DFT results

1. decomposition of surface-bound SiF(CH3)2 to surface-bound Si(CH3)2 and fluorine adatom on Mo(110): RPBE//rev-vdW-DF2 transition-state energy relative to the adsorbed reactant 0.59 eV
2. reaction Co(acac)2* + H* → Co(acac)* + Hacac* on Si-terminated CoSi2(111), Hacac: acetylacetone (enol), acac: acetylacetonate: harmonic transition-state theory on rev-vdW-DF2 (remark: this method missed its lab check on barriers; a lower path, on which other bonds change too, may exist; only an estimate, as no saddle converged) log10 of the forward rate constant in s⁻¹ at 200 °C, per site at unit coverages 3.9, log10 of the forward rate constant in s⁻¹ at 300 °C, per site at unit coverages 6.1, log10 of the forward rate constant in s⁻¹ at 400 °C, per site at unit coverages 7.5, log10 of the site-normalized backward rate constant in s⁻¹ at unit coverages, 300 °C 2.1
3. gas-phase abstraction from ZrCl4 by CH3 to form ZrCl3 and CH3Cl: transition-state theory with Eckart tunneling on PBE0-D3(BJ)//ωB97X-D3(BJ) (remark: not checked against measurements) log10 of the bimolecular rate constant in cm³/(molecule·s) at 100 °C (high-pressure limit) -25.7, log10 of the bimolecular rate constant in cm³/(molecule·s) at 200 °C (high-pressure limit) -22.1, log10 of the bimolecular rate constant in cm³/(molecule·s) at 300 °C (high-pressure limit) -20.0, log10 of the bimolecular rate constant in cm³/(molecule·s) at 400 °C (high-pressure limit) -18.6
4. a-Si4O5N2, reaction Si-O + H2O → Si-OH + H-O of one molecule with one Si-O bond, at one 1.62 Å bond picked as typical, with the attacked Si bonded to 4 O, and the leaving O to 2 Si at an angle of 128° to the bond, in the product: r2SCAN+rVV10 (remark: a learned potential made the glass; other bonds change too) QTAIM charge of the attacked Si center 3.25 e, Bader charge on the leaving O atom -1.46 e, Bader charge on the O atom of the molecule -1.51 e, q_Bader(transferred H) 0.67 e
5. InGaZnO4 (indium gallium zinc oxide) [P2/m], vacancy on the O sublattice (VO), with its cations ordered, on the O site with 3 In + 1 Zn neighbours at a mean 2.12 Å, net spin 1 μB at charge +1 and 0 μB at charge 0, in a metastable form at charge 0: r2SCAN (remark: one charge is never the lowest (negative U)) mass-weighted atomic displacement between the relaxed +1 and 0 charge states 6.02 amu^½ Å, largest atomic displacement between the +1 and 0 charge states 0.64 Å
6. Ca-substituted perovskite BaTiO3 (7 Ca on Ba sites per 8 formula units), one quasi-random cell, stress-free, space group Pm, pseudocubic axes a ≤ b ≤ c: PBEsol (remark: not checked against measurements; includes local shifts around the defects) mean Ti polar displacement along the a axis 0.000 Å, mean polar off-centring of titanium along the b axis 0.133 Å, average polar shift of Ti in the c direction 0.114 Å
7. monoclinic (P21/c) Hf0.5Zr0.5O2 with V on 6.25% of the cation sites and N on 3.12% of the anion sites, stress-free, one quasi-random Hf15Zr15V2O62N2 cell: PBEsol mean static relative permittivity at constant strain 20.4, smallest principal component of the clamped static dielectric tensor 17.4, intermediate principal static dielectric constant at constant strain 21.7, maximum principal value of the clamped static dielectric tensor (constant strain) 22.0
8. zinc-blende boron monophosphide [F-43m], Co substituting for B (CoB), charge +1, 1 unpaired electron, no free-carrier scattering, 1e20 defects/cm³: HSE06 (partly with r2SCAN force constants) + T-matrix and Boltzmann transport (remark: the same calculation in r2SCAN missed its lab check on dopants that give free carriers; leaves out scattering by the defect's spin or reorientation; rough, as its spin state depends on the k-points) phonon thermal conductivity at 300 K with mean free paths limited to 20 nm by boundary scattering 24.3 W/m-K, phonon thermal conductivity at 300 K with mean free paths limited to 100 nm by boundary scattering 46.9 W/m-K, phonon thermal conductivity at 300 K with mean free paths limited to 1000 nm by boundary scattering 65.6 W/m-K
9. α-cristobalite SiO2(101) with 2.4 OSiMe3 and 2.4 OH per nm², band of the O-H stretch of OH bonded to Si (3 modes per cell), 1.6 nm² cell: PBEsol (remark: such values missed their lab check in r2SCAN+rVV10; one of several forms of this termination) harmonic vibrational frequency (intensity-weighted average) 3679 1/cm
10. asymmetric 50.1° grain boundary (2 -3 0)/(-2 8 -7) (Σ39) in CsCl-type RhAl: r2SCAN (remark: not checked against measurements) grain boundary energy (γ_gb) 1.74 J/m^2
11. amorphous In-Ga-Zn oxide (In:Ga:Zn = 4:2:3), In atom (with a share of the trapped electrons; neighbours O at 2.13, 2.18, 2.19 and 2.32 Å; nearest metal In at 2.72 Å; 3.2 Å from the defect) at interstitial H (charge -1; as a hydroxyl; nearest metals Zn at 2.4 Å, Ga at 2.5 Å, Zn at 3.0 Å, In at 3.2 Å and Ga at 3.3 Å): r2SCAN (remark: such values missed their lab check, which had only other elements; a learned potential made the glass; it may ionize in a larger cell; metals trap two of the electrons, and in HSE06 such forms are almost never as stable as charge +1; includes a lasting rearrangement of the glass) C_Q(¹¹⁵In) 351 MHz, asymmetry η_Q of the quadrupole coupling tensor 0.81
12. clean α-Al2O3(0001), surface Al atom (bonded to 3 O and H; 0.4 Å above the adsorbate-free surface's top heavy atom) beside intact adsorbed SiHCl3, coverage 0.73 per nm²: r2SCAN on r2SCAN+rVV10 geometries (remark: at best metastable, as a reacted form is lower; a bond of the surface opens) Bader atomic charge q(Al) in the electronic ground state 2.45 e, Al Bader charge (core-hole state, incl. hole charge) 2.83 e
13. monoclinic (P21/c) Hf0.5Zr0.5O2 with Ca on 3.12% of the cation sites and compensating vacancies on 1.56% of the O sites, clamped to the polar phase's (111) plane at -1% biaxial strain, in its own lowest orientation, one quasi-random Zr16Hf15CaO63 cell: r2SCAN (remark: not checked against measurements; the monoclinic phase is strongly distorted) short lattice constant of the pseudocubic cell 5.076 Å, b_pc (a_pc ≤ b_pc ≤ c_pc) 5.180 Å, longest pseudocubic lattice parameter 5.395 Å
14. a-GeSe2, reaction Se-Se + HF → Se-F + H-Se of one molecule with one Se-Se bond, at one 2.41 Å bond picked for a low transition state and for a low product, with the attacked Se bonded to 1 Ge and 1 Se, and the leaving Se to 1 Ge and 1 Se at an angle of 86° to the bond: r2SCAN+rVV10 (remark: not checked against measurements; a learned potential made the glass) energy of the unreacted molecule adjacent to the bond vs. the isolated molecule and guest-free glass -0.55 eV
15. W (wolfram) [Im-3m], hop of a single Hf impurity into an adjacent W vacancy, 2.74 Å jump with fractional vector 0.5, 0.5, 0.5: r2SCAN (remark: not checked against measurements) activation barrier for the jump 1.28 eV
16. hexagonal gallium(III) nitride, Mn substituting for Ga (MnGa), charge 0, spin 2, about C3v symmetry, nucleus: Mn with 4 N at 1.91 to 2.01 Å, part of the defect and with the most spin: r2SCAN on HSE06 geometries spin density integrated over the atom's Voronoi cell 3.702 electrons
17. coherent epitaxial W film on Pd(110): r2SCAN+rVV10 (remark: this method missed its lab check on wetting; the slab's magnetism may be an artefact) per-atom energy of added monolayer 2 with the unstrained bulk metal as zero 0.22 eV, energy per atom to bury the first monolayer beneath the top substrate layer -1.19 eV
18. clean Cu(100) surface, etch step CF4(g) → CF3 (on 1 Cu) + F (on 2 Cu) (CF4 breaking its C-F bond), 1.01 nm² cell: RPBE//r2SCAN+rVV10 (remark: not checked against measurements) intrinsic activation energy (relative to the adsorbed reactant) 1.76 eV, transition state energy with respect to the separated reactants 1.93 eV, backward reaction barrier 1.31 eV, highest overall barrier between any state and a later state on the energy profile 1.93 eV
19. otherwise H-covered (000-1) surface of 4H-SiC, reaction C2H5* → H* + C2H4(g) (β-hydride elimination; the group's β H atom goes to the C atom that bore the alkyl) at two neighbouring top atoms (C-C2H5 and C-H), 0.98 nm² cell: rev-vdW-DF2//r2SCAN+rVV10 (remark: not checked against measurements) reaction energy to the separated products 0.86 eV, energy of reaction to the adsorbed products (desorption not included) 0.70 eV, energy required to desorb the gaseous product 0.16 eV
20. PhEt adsorbed on Ru(10-15), PhEt: ethylbenzene: optB88-vdW//rev-vdW-DF2 (remark: the same calculation in rev-vdW-DF2 missed its lab check on binding energies) Gibbs free energy change on adsorption (harmonic) at 200 °C and 10 Pa -1.19 eV, Gibbs free energy change on adsorption (harmonic) at 300 °C and 10 Pa -0.91 eV, Gibbs free energy change on adsorption (harmonic) at 400 °C and 10 Pa -0.62 eV
21. gaseous CH2Ph, name: benzyl radical: PBE0-D3(BJ)//ωB97X-D3(BJ) (remark: not checked against measurements) vertical IE 7.29 eV, vertical first electron affinity 0.71 eV, vertical electron detachment energy of the anion 0.84 eV
22. gaseous SnH(OH)2, name: hydridodihydroxotin: PBE0-D3(BJ)//ωB97X-D3(BJ) (remark: not checked against measurements) vertical IE 8.61 eV, adiabatic ionization potential 7.67 eV, vertical first electron affinity 1.60 eV, EA (adiabatic) 2.28 eV, vertical electron detachment energy of the anion 3.02 eV
23. H/Si(100)-(2×1) (1 ML, one H per dimer atom), C atom (in C4F5; bonded to 2 F and C; 3.4 Å above the adsorbate-free surface's top heavy atom) of reacted hexafluorobutadiene (split into C4F5 (on Si) and F (on Si)), coverage 0.85 per nm²: HSE06 ΔSCF on r2SCAN+rVV10 geometries (remark: not checked against measurements; other products may be lower; less sure, as electrons probably drifted into a level that the hole pulls down) C 1s binding energy minus that of C bonded to 2 F and C in gaseous C4F6 -2.37 eV
24. reaction CH3NH2* → CH3NH* + H* on Ru/Si-terminated CsCl-type RuSi(110): harmonic transition-state theory on r2SCAN+rVV10//rev-vdW-DF2 (remark: the same calculation in rev-vdW-DF2 missed its lab check on barriers) log10(k_f/s⁻¹) at 200 °C -0.4, log10(k_f/s⁻¹) at 300 °C 1.9, log10(k_f/s⁻¹) at 400 °C 3.6, log10 of the site-normalized backward rate constant in s⁻¹ at unit coverages, 300 °C 5.1, common logarithm of the reaction probability per molecule striking the surface from the gas at 300 °C -4.3
25. TiN(111) capped by 1 ML O in the next-layer N positions, with one in three O bearing H, reaction OH* + EtOH → OEt* + H2O (EtOH = ethanol), 0.93 nm² cell, gas at 10 Pa: transition-state theory on rev-vdW-DF2//r2SCAN+rVV10 (remark: not checked against measurements) activation energy from the local Arrhenius slope for gaseous product desorption at 250 °C 0.50 eV, log10[k_des(product) (s⁻¹)] at 250 °C 11.0
26. AlHCl2 adsorbed on Al/Sc-terminated Al3Sc(111): RPBE//rev-vdW-DF2 (remark: the same calculation in rev-vdW-DF2 missed its lab check) chemisorption or physisorption energy (negative if bound) -1.04 eV, formation energy referenced to solid Al and gas-phase HCl and H2 -2.66 eV
27. gaseous CHF2Cl, name: chlorodifluoromethane: r2SCAN-D4//ωB97X-D3(BJ) (remark: not checked against measurements; not a one-electron transition, so may not be a spectrum's first strong band) vertical detachment energy (VDE) of the anion as a loosely bound fragment complex 3.67 eV
28. a-HfO2 (6.7 OH/nm²), reaction O-H* + HfCp(NMe2)3 → O-Hf(C5H5)(NMe2)2* + HNMe2 (HfCp(NMe2)3 = (cyclopentadienyl)tris(dimethylamido)hafnium) at a full inhibitor layer of hexafluoroacetylacetone (enol) (bound by Hhfac + OH* → C5HO2F6* + H2O; 2.5 per nm²), less one molecule per cell,, 1.19 nm² cell: optB88-vdW//r2SCAN+rVV10 (remark: not checked against measurements; from a constrained structure, not a true saddle; one patch of a glass that a learned potential made; the reference layer relaxed to a lower form) E_TS relative to the separated reactants -0.29 eV, E_a from the adsorbed state 1.03 eV, shift of the transition-state energy by the inhibitor, inhibited less uninhibited surface, each at its best site 1.45 eV
29. H-covered fcc Rh(111) with one adatom in each (1×1) surface unit cell in an ordered array, primitive surface cell: r2SCAN (remark: not checked against measurements; the layer's order was imposed; the layer has no moiré or disorder to scatter from) interband share of electron reflection 0.36
30. amorphous mixed oxide of indium, gallium and zinc in the atomic proportions 2:3:1, O vacancy (charge +1; the missing O was bonded to 3 In; nearest metals In at 2.0 Å, In at 2.1 Å, In at 2.5 Å, Zn at 3.4 Å and Ga at 3.5 Å): LAK on r2SCAN geometries (remark: not checked against measurements; a learned potential made the glass; this form is never the stable one in HSE06) In, Ga and H hyperfine-induced ESR width (SD of the full spectrum about its centre) 280.8 mT, square root of the second central moment of the full EPR spectrum due to In, Ga and H hyperfine interactions without the nucleus contributing most 89.6 mT, spin delocalization (participation ratio, fraction of the ~170-atom cell) 0.051
31. NbCp(CO)4 adsorbed on Si-terminated NbSi2(10-12): r2SCAN+rVV10//rev-vdW-DF2 (remark: the same calculation in rev-vdW-DF2 missed its lab check; some starts fell apart, so it may be short-lived) chemisorption or physisorption energy (negative if bound) -1.74 eV, E_f (vs. Nb(s), CH4(g), H2O(g), H2(g)) 13.01 eV
32. an isolated pair of neutral Kr and Cs atoms, lowest electronic state found, relative to the separate atoms: scalar-relativistic PBE0 (remark: not checked against measurements) potential energy of interaction with the atoms 1.3 Å apart 93.23 eV, potential energy of interaction with the atoms 1.4 Å apart 67.95 eV, potential energy of interaction with the atoms 1.5 Å apart 50.05 eV, potential energy of interaction with the atoms 1.6 Å apart 36.87 eV, potential energy of interaction with the atoms 1.8 Å apart 20.23 eV, potential energy of interaction with the atoms 2 Å apart 11.12 eV